Simulation summary

According to r²SCAN, Ca2TeO5 (space group C2/c) has a u_rms(O) along a at 298 K of 0.090 Å, a root-mean-square displacement of oxygen atoms along b at 298 K of 0.081 Å and an rms displacement of O along c at 298 K of 0.085 Å. According to r²SCAN+U, monoclinic CaCoGe2O6 (space group C2/c, no. 15) has a u_rms(Ge) along a at 298 K of 0.064 Å, a root-mean-square displacement of germanium atoms along b at 298 K of 0.073 Å, an rms displacement of Ge along c at 298 K of 0.068 Å, a u_rms(O) along a at 298 K of 0.084 Å, a root-mean-square displacement of oxygen atoms along b at 298 K of 0.091 Å and an rms displacement of O along c at 298 K of 0.085 Å. According to r²SCAN+rVV10, monoclinic Sr5CaTe6 (space group C2/m, no. 12) has a u_rms(Sr) along a at 298 K of 0.109 Å, a root-mean-square displacement of strontium atoms along b at 298 K of 0.109 Å, an rms displacement of Sr along c at 298 K of 0.109 Å, a u_rms(Ca) along a at 298 K of 0.116 Å, a root-mean-square displacement of calcium atoms along b at 298 K of 0.116 Å and an rms displacement of Ca along c at 298 K of 0.117 Å. According to r²SCAN, monoclinic chromium tetraphosphide (CrP4) (space group C2/c, no. 15) has a u_rms(Cr) along a at 298 K of 0.056 Å, a root-mean-square displacement of chromium atoms along b at 298 K of 0.056 Å, an rms displacement of Cr along c at 298 K of 0.074 Å, a u_rms(P) along a at 298 K of 0.062 Å, a root-mean-square displacement of phosphorus atoms along b at 298 K of 0.066 Å and an rms displacement of P along c at 298 K of 0.072 Å. At the r²SCAN+U+rVV10 level, CsTi2Cl7 (space group P2/c) shows a u_rms(Cs) along a at 298 K of 0.154 Å, a root-mean-square displacement of cesium atoms along b at 298 K of 0.153 Å, an rms displacement of Cs along c at 298 K of 0.165 Å, a u_rms(Ti) along a at 298 K of 0.126 Å, a root-mean-square displacement of titanium atoms along b at 298 K of 0.105 Å and an rms displacement of Ti along c at 298 K of 0.108 Å. According to r²SCAN, X2-yttrium orthosilicate has a u_rms(O) along a at 298 K of 0.090 Å, a root-mean-square displacement of oxygen atoms along b at 298 K of 0.089 Å and an rms displacement of O along c at 298 K of 0.092 Å. According to r²SCAN, Fe2P (space group P-62m) has an rms displacement of Fe along c at 298 K of 0.069 Å, a u_rms,⊥c(Fe, 298 K) of 0.066 Å, an rms displacement of P along c at 298 K of 0.066 Å and a u_rms,⊥c(P, 298 K) of 0.066 Å. According to r²SCAN+rVV10, orthorhombic Cs2Mn3Se4 (space group Ibam, no. 72) has a u_rms(Se) along a at 298 K of 0.117 Å, a root-mean-square displacement of selenium atoms along b at 298 K of 0.117 Å and an rms displacement of Se along c at 298 K of 0.119 Å. According to r²SCAN+rVV10, orthorhombic ammonium aluminum carbonate hydroxide (NH4Al(CO3)(OH)2) (space group Pnma, no. 62) has a u_rms(Al) along a at 298 K of 0.074 Å, a root-mean-square displacement of aluminum atoms along b at 298 K of 0.115 Å, an rms displacement of Al along c at 298 K of 0.087 Å, a u_rms(C) along a at 298 K of 0.093 Å, a root-mean-square displacement of carbon atoms along b at 298 K of 0.120 Å and an rms displacement of C along c at 298 K of 0.083 Å. According to r²SCAN, Ba2Cu2SeSF2 (space group P4mm) has an rms displacement of Ba along c at 298 K of 0.100 Å, a u_rms,⊥c(Ba, 298 K) of 0.092 Å, an rms displacement of Cu along c at 298 K of 0.131 Å, a u_rms,⊥c(Cu, 298 K) of 0.186 Å, an rms displacement of Se along c at 298 K of 0.117 Å and a u_rms,⊥c(Se, 298 K) of 0.099 Å. At the r²SCAN+U level, CaCrF6 (space group R-3) shows an rms displacement of Ca along c at 298 K of 0.122 Å, a u_rms,⊥c(Ca, 298 K) of 0.141 Å, an rms displacement of Cr along c at 298 K of 0.105 Å, a u_rms,⊥c(Cr, 298 K) of 0.124 Å, an rms displacement of F along c at 298 K of 0.160 Å and a u_rms,⊥c(F, 298 K) of 0.166 Å. According to r²SCAN, rhombohedral Mg2MnAl3S8 (space group R-3m, no. 166) has an rms displacement of S along c at 298 K of 0.101 Å and a u_rms,⊥c(S, 298 K) of 0.091 Å.